With r2SCAN, we obtain for the Σ9 (221)[1-10] symmetric tilt grain boundary in rock-salt TaC a site-to-nucleus distance of the largest interstitial site of 2.10 Å.
Calculations on gaseous SiHF3 (name: trifluorosilane) with r2SCAN-D4//ωB97X-D3(BJ) (remark: not checked against measurements; the ion is at best metastable) yield a VDE of the anion of 1.89 eV.
With PBEsol + Landauer transport, we obtain for the hcp Ru(0001)/fcc Ir(111) interface (the lowest in energy of 3 small samples, listed from the bottom up, strained by up to 0.3%, close-packed rows parallel, with about 50% of the atoms exchanged at random between the two interfacial planes) (remark: the same calculation in r2SCAN missed its lab check on sharp joins of pure metals; the mixing is imposed, and needn't be stable) an AR of 0.314 fΩ m², an average electron reflection coefficient, incident from the bottom Ru of 31.7 %, a mean electron reflection probability for incidence from the upper Ir of 40.2 % and an areal Landauer conductance of 1.145 ×10¹⁵ S/m².
With rev-vdW-DF2 on r2SCAN+rVV10 geometries, we obtain for W adatom on free-standing 1H-phase MoS2 monolayer under 4% biaxial tension with a top-face and a bottom-face S vacancy placed as close as possible (remark: not checked against measurements; assumes that the spin changes freely) an Eb for penetration through the sheet, from the landing site of 1.80 eV.
Calculations on the reaction O-MoCl4* + SiH4 → O-MoHCl3* + SiH3Cl (ligand swap with a co-reactant; following O-H* + MoCl5 → O-MoCl4* + HCl; the grafted Mo is bonded to one O of the surface) on hydroxylated α-cristobalite SiO2(101) with 4.9 single silanols per nm² (1.63 nm² simulation cell) with rev-vdW-DF2//r2SCAN+rVV10 (remark: not checked against measurements) yield an activation energy from the adsorbed state of 0.61 eV, an ETS relative to separated reactants of 0.50 eV, a reverse barrier height with respect to the products in their adsorbed state of 0.71 eV and a max(Ej − Ei) over all states i and later states j of the reaction path, including the desorbed state of 0.61 eV.
With r2SCAN on HSE06 geometries, we obtain for interstitial Mn in diamond cubic Si in Fd-3m (charge +2, spin 5/2, about Td symmetry, nucleus: Si with 4 Si at 2.35 Å, 4.82 Å from the atom with the most spin, mean of 4 alike) a ∫(ρ↑ − ρ↓) dV over the atom's Voronoi cell of 0.023 electrons.
With r2SCAN+rVV10, we obtain for the reaction OH* + BuNH2 → C4H10N* + H2O (BuNH2 = butylamine) on a-HfO2 slab with 6.7 surface OH per nm² (1.19 nm² periodic slab model) (remark: one patch of a glass that a learned potential made) a Bader net atomic charge of the reacting Hf at the saddle point of 2.69 e, a Bader net atomic charge of the reacting O at the saddle point of -1.27 e, a Bader net atomic charge of the reacting N at the saddle point of -1.30 e and a Bader net atomic charge of the reacting H at the saddle point of 0.60 e.
With PBEsol, we obtain for NaTaO3 perovskite ((001)-oriented film under 0% biaxial strain, Pnma phase, pseudocubic axes with a ≤ b) (remark: the same calculation in r2SCAN+rVV10 missed its lab check; r2SCAN+rVV10 missed a lab check of how strain shifts anatase's soft mode; the soft mode is very sensitive to the pseudopotentials) a frequency of the a-polarised soft phonon of 101 cm-1, a polar soft-mode frequency ωSM along b of 82 cm-1, a polar soft-mode frequency ωSM along c of 82 cm-1, a soft-mode fraction of the ionic dielectric constant along a of 0.93, a soft-mode fraction of the ionic dielectric constant along b of 0.58 and a fractional soft-mode contribution to ε_ion along c of 0.49.
With HSE06 ΔSCF, we obtain for a Si atom (bonded to 3 O at 1.60 to 1.63 Å and 1 S at 2.10 Å; bonded to the added S; 2.2 Å into the amorphous SiO2 from the interface) at an N dangling bond (backed by two Si) with S in place of the N (charge 0; 2.1 Å into the amorphous SiO2 from the interface) in a stack of nitrided SiO2 on Si(001) (remark: atoms' shifts narrowly missed their lab check; one small model of the interface; the frozen core made Si's shifts 12% too large in test molecules; includes this model's interface dipole) a ΔBE(Si 2p) vs. the interior mean of defect-free Si of 3.49 eV.
Calculations on one impact of a neutral 6.8 eV Xe atom on uncovered Pt(111) substrate (target at 0 K, bombarded at 30° to the normal, line of incidence 1.38 and 1.86 Å from two Pt atoms in the top surface plane, depth zero at the highest host atom, negative on the vacuum side) with r2SCAN molecular dynamics (remark: one trajectory, not a mean) yield a slab KE at t = 1.3 fs of 0.00 eV, a slab KE at t = 24 fs of 0.00 eV, a slab KE at t = 44.4 fs of 0.00 eV, a slab KE at t = 65 fs of 0.01 eV, a slab KE at t = 87.6 fs of 0.32 eV and a slab KE at t = 93.2 fs of 0.70 eV.
Calculations on the gas-phase ligand exchange Cu(acac)2 + AlH(CH3)2 → CuH(acac) + Al(acac)(CH3)2 (acac: acetylacetonate) with PBE0-D3(BJ)//ωB97X-D3(BJ) (remark: not checked against measurements) yield a transition-state enthalpy at 298 K (relative to the separated reactants, doublet path, step 1 of 2) of -103.8 kJ/mol.
With ωB97M-V//ωB97X-D3(BJ), we obtain for the gas-phase dissociation GaMe3(C2H4) → GaMe3 + C2H4 (remark: not checked against measurements) a bond strength (BDE, 0 K) of 0.22 eV.
Calculations on the aqueous oxidation of the Si-H bond of Si(SiH3)F2-H (a cluster model of silicon) by HO2⁻ (3 further explicit waters, etchant at 1 mol/L, multistep oxidation) with ωB97M-V/SMD//B3LYP-D4 (remark: this method missed its lab check) yield a G(reactant complex) − G(separated reactants) at 25 °C of 15.9 kJ/mol, a free energy ΔG of the reaction intermediate referenced to infinitely separated reactants (adduct, 25 °C) of -51.2 kJ/mol and a Gibbs free energy change from the separated reactants to the product complex at 25 °C of -502.7 kJ/mol.
Calculations on a (110) superlattice composed of the perovskites SrTiO3 and BaTiO3 (1 and 1 cation planes in turn, stress-free, space group Pm, pseudocubic axes a ≤ b, single domain at 0 K and fixed strain) with LDA (remark: the same calculation in r2SCAN+rVV10 missed its lab check; the cell is polar, so this may be a frozen ferroelectric's response; omits the quantum motion that keeps real SrTiO3 non-polar) yield a minimum eigenvalue of the total (electronic + ionic) dielectric tensor of 113, a middle principal value of the diagonalised static permittivity tensor of 212 and a largest principal component of the total (electronic + ionic) static dielectric tensor of 680.
Calculations on the gas-phase reaction of Sn(NH2) with a free electron to produce Sn and the NH2⁻ anion with ωB97M-V//ωB97X-D3(BJ) (remark: not checked against measurements; an atom's spin-orbit lowering may be too small) yield a thermochemical threshold at 0 K of 2.35 eV.
With LAK on r2SCAN geometries, we obtain for a Ga atom (bonded to 4 O; 3.88 Å from the defect) at an O vacancy (charge 0; the missing O was bonded to 2 Ga and 1 Zn; nearest metals Ga at 1.7 Å, Ga at 1.8 Å, Zn at 1.9 Å, Zn at 2.9 Å and Zn at 3.6 Å) in low-density a-InGaZnO4 model with ρ = 5.24 g·cm⁻³ (remark: such values missed their lab check; a learned potential made the glass) a ⁷¹Ga C_Q of -7.3 MHz.
With r2SCAN+rVV10, we obtain for a 5-layer stack of WSe2 in AbA BcB CbC AcA CbC stacking (sites lettered from the bottom, anions in capitals) (remark: not checked against measurements) a valence band edge Ev at the zone centre relative to the vacuum above the top surface of -5.080 eV, a contribution of layer 1 from the bottom to the valence band maximum of 6 %, a contribution of layer 2 from the bottom to the valence band maximum of 30 %, a contribution of layer 3 from the bottom to the valence band maximum of 40 %, a contribution of layer 4 from the bottom to the valence band maximum of 20 % and a contribution of layer 5 from the bottom to the valence band maximum of 4 %.
Calculations on the gas-phase dissociative electron attachment e⁻ + SbEt → Sb + C2H5⁻ with PBE0-D3(BJ)//ωB97X-D3(BJ) (remark: not checked against measurements) yield a thermochemical threshold at 0 K of 2.32 eV.
With PBEsol, we obtain for the band of the O-H stretch of weakly hydrogen-bonded OH bonded to Ga (2 modes per cell) on hydroxylated β-Ga2O3(010), with 5.8 terminal OH and 5.8 bridging OH per nm² (1.4 nm² cell) (remark: not checked against measurements; rough, from few k-points) an infrared band strength per cell, summed over the two in-plane axes of 230 km/mol.
With HSE06, we obtain for Al on Zr's site in monoclinic ZrO2 in P21/c (net spin 1 μB at charge 0 and 0 μB at charge -1) (remark: the same atoms are lower as another defect; the host also self-traps holes; from an extrapolated curve; such barriers missed their lab check, and real ones can be far lower) a classical h⁺ capture barrier (CCD curve crossing, q_initial = -1) of 0.02 eV and a hole capture barrier from Marcus theory (initial charge state -1) of 0.02 eV.
Calculations on the reaction MoH(Cp)* → MoH* + (Cp)* on Mo(111) with optB88-vdW//rev-vdW-DF2 (remark: the same calculation in rev-vdW-DF2 missed its lab check) yield an ETS − EIS, with the adsorbed reactant as initial state of 1.03 eV.
With r2SCAN, we obtain for an In atom (bonded to 5 O and 1 H; to 6 O without the defect; 2.31 Å from the defect) at an O vacancy holding one H (charge +1; as H on metal; the missing O was bonded to 3 In; nearest metals In at 2.2 Å, In at 2.2 Å, In at 2.3 Å, In at 3.8 Å and In at 3.8 Å) in am-In2O3 (remark: not checked against measurements; a learned potential made the glass; without the cell's charged background, about 0.2 eV higher per unit of positive charge; with the core hole its sign may differ) an initial-state indium 1s core-electron binding energy minus its mean value in the film without defects of 0.22 eV and an initial-state ΔBE(In 1s) vs. the same atom without the defect of 0.50 eV.
With CCSD(T)//ωB97X-D3(BJ), we obtain for the gas-phase dissociative electron attachment e⁻ + RuH2 → RuH + H⁻ (remark: not checked against measurements) a thermochemical threshold at 0 K of 1.90 eV.
Calculations on a two-atom system of uncharged Be and Tl in free space (pair energy minus the sum of the isolated-atom energies, lowest state found) with scalar-relativistic r2SCAN (remark: not checked against measurements; lacks spin-orbit coupling, which matters here) yield an interatomic potential energy U(r) at r = 0.7 Å of 197.3 eV, an interatomic potential energy U(r) at r = 0.8 Å of 121.6 eV, an interatomic potential energy U(r) at r = 0.9 Å of 76.51 eV, an interatomic potential energy U(r) at r = 1 Å of 49.33 eV, an interatomic potential energy U(r) at r = 1.1 Å of 32.46 eV and an interatomic potential energy U(r) at r = 1.2 Å of 21.63 eV.
With LAK on r2SCAN geometries, we obtain for a Ga atom (bonded to 4 O; 3.28 Å from the defect) at interstitial H (charge -1; as H on metal; nearest metals Ga at 1.5 Å, In at 2.3 Å, Zn at 2.5 Å, Zn at 2.5 Å and Zn at 3.1 Å) in a-InGaZnO (In:Ga:Zn = 1:1:4) (remark: such values missed their lab check; a learned potential made the glass; usually not the lowest form at this charge; includes a lasting rearrangement of the glass) a ⁷¹Ga C_Q of 10.4 MHz.
Calculations on ruthenium on the aluminum sublattice at an SISF on (111) in Al3Sc in Pm-3m (R = 1/3[-1-12]) with r2SCAN (remark: not checked against measurements; the reference site may not be converged) yield a segregation energy at the site closest to the fault plane (negative = bound) of -0.335 eV and a change in fault energy per 1% of sites, estimated for a dilute random solid solution of -13.8 mJ/m².
Calculations on NH-covered Al/Ru-terminated RuAl(110) (periodic surface cell of 1.01 square nanometres) with optB88-vdW//rev-vdW-DF2 (remark: not checked against measurements; the surface itself rearranges) yield a mean reaction energy per adsorbate for forming the adlayer from NH3(g) and H2(g), at 13.8 nm⁻² of 0.02 eV and a mean reaction energy per adsorbate for forming the adlayer from NH3(g) and H2(g), at 15.8 nm⁻² of 0.26 eV.
With PBEsol, we obtain for CsCl-type AuCd (structure optimized with r2SCAN) (remark: the lattice has imaginary phonons at 295 K in one or more functionals) a ballistic-limit conductance per cross-sectional area, current crossing the (001) plane of 0.818 ×10¹⁵ S/m², a ballistic-limit conductance per cross-sectional area, current crossing the (110) plane of 0.797 ×10¹⁵ S/m² and a ballistic-limit conductance per cross-sectional area, current crossing the (111) plane of 0.828 ×10¹⁵ S/m².
With ωB97M-V without VV10//ωB97X-D3(BJ), we obtain for gaseous AlH(NHtBu) (name: (tert-butylamido)hydridoaluminium) a μ_tot of 1.37 D.
Calculations on fluorine substituting for oxygen adjacent to nitrogen substituting for oxygen in ZnO (charge +1, spin 1/2, about Cs symmetry, nucleus: Zn with 3 O at 1.95 to 1.97 Å and 1 N at 2.03 Å, 2.03 Å from the atom with the most spin, mean of 2 alike) with HSE06 (remark: the isotropic part lacks core polarization) yield a smallest-magnitude principal value of the ⁶⁷Zn hyperfine tensor of -6.97 MHz, a ⁶⁷Zn HFC tensor eigenvalue of intermediate magnitude of -10.9 MHz and a ⁶⁷Zn principal hyperfine coupling constant (largest in magnitude) of 15.7 MHz.
Calculations on PtBi2 in P31m (r2SCAN structure) with HSE06 (remark: without dispersion, so weakly bound layers or chains may lie too far apart) yield a ballistic-limit conductance per cross-sectional area, current crossing the (0001) plane of 0.265 ×10¹⁵ S/m², a ballistic-limit conductance per cross-sectional area, current crossing the (10-10) plane of 0.228 ×10¹⁵ S/m², a ballistic-limit conductance per cross-sectional area, current crossing the (11-20) plane of 0.234 ×10¹⁵ S/m² and a ballistic-limit conductance per cross-sectional area, current crossing the (10-11) plane of 0.262 ×10¹⁵ S/m².
Calculations on the band of the free N-H stretch of hydrogen-bonded NH2 bonded to Hf and Si (one mode per cell) at the reacting site after the step N-HfCl3* + NH3 → N-HfCl2(NH2)* + HCl (earlier: HfCl4 binds at N-H and loses Cl as HCl) on β-Si3N4(0001) with 6.0 NH2 and 6.0 NH per nm² (1.5 nm² cell) with PBEsol (remark: not checked against measurements; the product may have lower forms) yield a surface-normal component of the infrared intensity per cell of 15 km/mol.